DFT results

crystal	symmetry	case	theory	remark	result
non-crystalline Ga-Zn oxide of metal composition Ga:Zn = 1:2	-	Zn atom (with a share of the trapped electrons; neighbours O at 2.02, 2.12 and 2.18 Å; nearest metal Ga at 2.40 Å; 1.76 Å from the defect) at an O vacancy holding one H (charge -1; as H on metal; the missing O was bonded to 2 Ga and 1 Zn; nearest metals Zn at 1.8 Å, Ga at 1.9 Å, Ga at 2.1 Å, Zn at 2.7 Å and Ga at 3.4 Å)	HSE06 ΔSCF on r²SCAN geometries	not checked against measurements; a learned potential made the glass; metals trap two of the electrons, and in HSE06 such forms are almost never as stable as charge +1; without the cell's charged background, about 0.2 eV higher per unit of positive charge	Zn 2p core-level shift (CLS) from the mean Zn binding energy in the pristine film 0.20 eV
non-crystalline Ga-Zn oxide of metal composition Ga:Zn = 1:1	-	Zn atom (with a share of the trapped electrons; neighbours O at 1.96, 2.10 and 2.13 Å; nearest metal Ga at 2.59 Å; 1.66 Å from the defect) at an O vacancy (charge 0; the missing O was bonded to 2 Ga and 1 Zn; nearest metals Ga at 1.6 Å, Zn at 1.7 Å, Ga at 2.8 Å, Zn at 3.0 Å and Ga at 3.2 Å)	HSE06 ΔSCF on r²SCAN geometries	not checked against measurements; a learned potential made the glass	Zn 2p core-level shift (CLS) from the mean Zn binding energy in the pristine film -0.01 eV
non-crystalline In-Zn oxide of metal composition In:Zn = 1:3	-	Zn atom (neighbours O at 1.92, 1.93, 1.98 and 2.08 Å; nearest metal In at 2.90 Å; 2.21 Å from the defect) at an O vacancy (charge +2; the missing O was bonded to 1 In and 2 Zn; nearest metals Zn at 2.2 Å, In at 2.2 Å, Zn at 2.2 Å, Zn at 2.5 Å and Zn at 2.8 Å)	r²SCAN ΔSCF	not checked against measurements; a learned potential made the glass; without the cell's charged background, about 0.2 eV higher per unit of positive charge	Zn 2p core-level shift (CLS) from the mean Zn binding energy in the pristine film 0.12 eV
zinc-blende ZnS	F-43m	vacancy of S, charge 0, atom: Zn with 3 S at 2.39 to 2.45 Å and 2 Zn at 2.89 Å, 1.8 Å from the defect	r²SCAN ΔSCF	such values missed their lab check, which had only other elements	change in zinc 2p binding energy from its perfect-crystal value 0.02 eV; initial-state term of ΔE_B(Zn 2p) (defective minus perfect crystal) 0.16 eV; final-state term of the Zn 2p CLS (referenced to the defect-free bulk) -0.14 eV
amorphous In-Ga-Zn-O (In:Ga:Zn = 2:1:2)	-	Zn atom (neighbours O at 1.89, 1.92, 2.01 and 2.05 Å; nearest metal In at 2.87 Å), pristine, quenched model 6	HSE06 ΔSCF on r²SCAN geometries	not checked against measurements; a learned potential made the glass	Zn 2p core-level shift (CLS) from the mean Zn binding energy in the pristine film -0.02 eV